Calculated properties

Calculations on Be impurity in WSi2 (space group I4/mmm) (chemical-potential range limited by precipitation of the pure elements or by vacancies forming spontaneously, without other compounds as competing phases) with RPBE on r2SCAN geometries (remark: the same calculation in r2SCAN missed its lab check; may not be converged with the cell's size; this route is in doubt) yield an equilibrium Ea for Si-vacancy-assisted diffusion from the ground-state site, W-rich of 2.34 eV and a Q (V_Si mechanism, equilibrium, Si-rich, from the most stable site) of 2.79 eV.

With RPBE on r2SCAN geometries, we obtain for Cd impurity in TiSi2 (space group Fddd) (chemical-potential range limited by precipitation of the pure elements or by vacancies forming spontaneously, without other compounds as competing phases) (remark: the same calculation in r2SCAN missed its lab check) an equilibrium Ea for Si-vacancy-assisted diffusion from the ground-state site, Ti-rich of 2.02 eV and a Q (V_Si mechanism, equilibrium, Si-rich, from the most stable site) of 2.79 eV.

Calculations on Re impurity in RuSi (space group Pm-3m) (chemical-potential range limited by precipitation of the pure elements or by vacancies forming spontaneously, without other compounds as competing phases) with optB86b-vdW on r2SCAN geometries (remark: the same calculation in r2SCAN missed its lab check; may not be converged with the cell's size; this route is in doubt) yield an equilibrium Ea for Si-vacancy-assisted diffusion from the ground-state site, Ru-rich of 4.41 eV and a Q (V_Si mechanism, equilibrium, Si-rich, from the most stable site) of 6.22 eV.

Calculations on Al impurity in IrSi (space group Pnma) (chemical-potential range limited by precipitation of the pure elements or by vacancies forming spontaneously, without other compounds as competing phases) with optB86b-vdW on r2SCAN geometries (remark: the same calculation in r2SCAN missed its lab check) yield an equilibrium Ea for Si-vacancy-assisted diffusion from the ground-state site, Ir-rich of 3.19 eV and a Q (V_Si mechanism, equilibrium, Si-rich, from the most stable site) of 5.68 eV.

With RPBE on r2SCAN geometries, we obtain for Zn impurity in RhSi (space group Pnma) (chemical-potential range limited by precipitation of the pure elements or by vacancies forming spontaneously, without other compounds as competing phases) (remark: the same calculation in r2SCAN missed its lab check) an equilibrium Ea for Si-vacancy-assisted diffusion from the ground-state site, Rh-rich of 1.80 eV and a Q (V_Si mechanism, equilibrium, Si-rich, from the most stable site) of 4.37 eV.

With RPBE on r2SCAN geometries, we obtain for dissolved Li in TiSi (space group Pnma) (rich limits set by the pure elements or spontaneous vacancies, ignoring other compounds) (remark: the same calculation in r2SCAN missed its lab check) an equilibrium Ea for Si-vacancy-assisted diffusion from the ground-state site, Ti-rich of 3.43 eV and a Q (V_Si mechanism, equilibrium, Si-rich, from the most stable site) of 6.44 eV.

Calculations on dissolved Na in NbSi2 (space group P6222) (rich limits set by the pure elements or spontaneous vacancies, ignoring other compounds) with PBEsol on r2SCAN geometries (remark: the same calculation in r2SCAN missed its lab check) yield an equilibrium Ea for Si-vacancy-assisted diffusion from the ground-state site, Nb-rich of 2.55 eV and a Q (V_Si mechanism, equilibrium, Si-rich, from the most stable site) of 4.89 eV.